{"compound": "P-6m2 ZrTe(11-20) on P63/mmc MoSe2(0001)", "method": "r2SCAN+rVV10", "shortest interatomic distance across the interface [Å]": 2.80, "interface dipole potential step ΔV [eV]": -0.67}
{"compound": "Nb3Sn (110) grown on Ca2Ga2O5 (010)", "method": "r2SCAN+rVV10", "shortest interatomic distance across the interface [Å]": 1.86, "interface dipole potential step ΔV [eV]": -0.63}
{"compound": "Fm-3m Ag(110) on P-1 In4Sn3O12(001)", "method": "r2SCAN+rVV10", "shortest interatomic distance across the interface [Å]": 2.23, "interface dipole potential step ΔV [eV]": -0.89}
{"compound": "P-6m2 NbN(10-10) on P43212 Y2Ge2O7(100)", "method": "r2SCAN+rVV10", "shortest interatomic distance across the interface [Å]": 1.88, "interface dipole potential step ΔV [eV]": 0.75}
{"compound": "Fm-3m Rh(110) on R-3m RbNdSe2(0001)", "method": "r2SCAN+rVV10", "shortest interatomic distance across the interface [Å]": 3.09, "interface dipole potential step ΔV [eV]": 2.50}
{"compound": "P4/mcc TaTe4(110) on Ia-3 La2O3(110)", "method": "r2SCAN+rVV10", "shortest interatomic distance across the interface [Å]": 1.99, "interface dipole potential step ΔV [eV]": 0.38}
{"compound": "Nb5Ge3 (110) grown on ZnTe (110)", "method": "r2SCAN+rVV10", "shortest interatomic distance across the interface [Å]": 2.53, "interface dipole potential step ΔV [eV]": -0.30}
{"compound": "SnO (001) grown on Si3Ge (110) [diamond structure (100)]", "method": "r2SCAN+rVV10", "shortest interatomic distance across the interface [Å]": 2.56, "interface dipole potential step ΔV [eV]": -0.81}
{"compound": "Pbcn Mo2C(010) on P63/mmc Na3Sb(10-10)", "method": "r2SCAN+rVV10", "shortest interatomic distance across the interface [Å]": 2.38, "interface dipole potential step ΔV [eV]": 2.50}
{"compound": "RuAl (110) grown on SiC (110) (F-43m)", "method": "r2SCAN+rVV10", "shortest interatomic distance across the interface [Å]": 2.18, "interface dipole potential step ΔV [eV]": -0.57}
{"compound": "Si (111) grown on ZnSiO3 (100)", "method": "r2SCAN+rVV10", "shortest interatomic distance across the interface [Å]": 1.68}
{"compound": "Fm-3m PaN(100) on Pnma NaMgF3(101)", "method": "r2SCAN+rVV10", "shortest interatomic distance across the interface [Å]": 2.35, "interface dipole potential step ΔV [eV]": 1.24}
{"compound": "RuAl (111) grown on ScAl3N4 (010) [wurtzite (11-20)]", "method": "r2SCAN+rVV10", "shortest interatomic distance across the interface [Å]": 1.95, "interface dipole potential step ΔV [eV]": 1.25}
{"compound": "TiSb2 (101) grown on hexagonal BN (0001)", "method": "r2SCAN+rVV10", "shortest interatomic distance across the interface [Å]": 3.53, "interface dipole potential step ΔV [eV]": 0.44}
{"compound": "Ni2In3 (10-10) grown on AlAs (110)", "method": "r2SCAN+rVV10", "shortest interatomic distance across the interface [Å]": 2.34, "interface dipole potential step ΔV [eV]": -0.33}
{"compound": "PtSe2 (0001) grown on SrMg2As2 (0001)", "method": "r2SCAN+rVV10", "shortest interatomic distance across the interface [Å]": 2.80, "interface dipole potential step ΔV [eV]": 0.97}